| Crystal | Space group | Case | Functional | Remark | Substitution energy [eV] |
|---|---|---|---|---|---|
| hexagonal MoSnSe4 | P-6m2, #187 | As dopant on a Se site (next to 3 Mo), 1 in 16 | PET-OMat-S (machine-learned potential) | doubtful: it includes the strain energy of another functional's geometry | 1.18 |
| hexagonal LaAuO2 | P63/mmc, #194 | Pb dopant on a La site, 1 in 8 | PET-OMat-S+D3(BJ) (machine-learned potential) | - | 6.73 |
| monoclinic Cd2MgSe3 | P21, #4 | Cu dopant on a Mg site, 1 in 4 | SevenNet-0 (machine-learned potential) | - | 2.43 |
| chalcopyrite cadmium silicon arsenide | - | Ag dopant on a Cd site, 1 in 8 | PBEsol | - | 0.95 |
| orthorhombic AuBr (gold(I) bromide) | Fddd, #70 | S dopant on a Br site, under +2% of biaxial strain in the (110) plane, 1 in 16 | r2SCAN | doubtful: it includes the strain energy of another functional's geometry | 0.89 |
| tetragonal Ru5Ta3B2 | P4/mbm, #127 | Ti dopant on a Ta site (8-fold site), 1 in 12 | PBE | - | -0.89 |
| rhombohedral Sn2AuIrZr2 | R3m, #160 | Fe dopant on an Ir site, 1 in 4 | PET-OMat-S (machine-learned potential) | - | 1.47 |
| Li2TaNbO6 | R3 | Pd substituting for Li (site 2 of 2), 1 in 8 | LAK | doubtful: it includes the strain energy of another functional's geometry | 5.27 |
| triclinic GeSi5 | P-1, #2 | P dopant on a Ge site, 1 in 4 | RPBE | doubtful: it includes the strain energy of another functional's geometry | 0.26 |
| cubic Si7C | P-43m, #215 | B dopant on a C site, 1 in 4 | PET-OMat-S (machine-learned potential) | - | -0.73 |
| orthorhombic Ga6AsSb5 | Pmm2, #25 | Hg dopant on a Ga site (site 1 of 4), 1 in 12 | PW91 | doubtful: it includes the strain energy of another functional's geometry | 0.72 |
| V5S4 | I4/m | Te substituting for S, 1 in 12 | PBEsol | - | 2.24 |